According to r2SCAN meta-GGA, orthorhombic La3Ga3Al8 (space group Immm) has a plasma frequency of 3.99 eV, a rms Fermi velocity of 6.68 ×10⁵ m/s, a resistivity times mean free path of 22.2 ×10⁻¹⁶ Ω m², a lowest plasma frequency of 3.59 eV, a highest plasma frequency of 4.24 eV and a resistivity times mean free path along best axis of 20.2 ×10⁻¹⁶ Ω m². According to r2SCAN meta-GGA, cubic Sc6Ag2CO (space group Fm-3m) has a plasma frequency of 2.18 eV, a rms Fermi velocity of 2.21 ×10⁵ m/s, a resistivity times mean free path of 24.5 ×10⁻¹⁶ Ω m² and a spin polarisation of current of -36 %. According to r2SCAN meta-GGA, BaRhPuO6 (space group P-31c) has a formation energy of -2.24 eV/atom. According to r²SCAN+U shifted to the HSE06 gap, trigonal AgNiCrF6 (space group P-31c) has a refractive index at 589 nm (across c) of 1.59 and a refractive index at 589 nm (along c) of 1.57.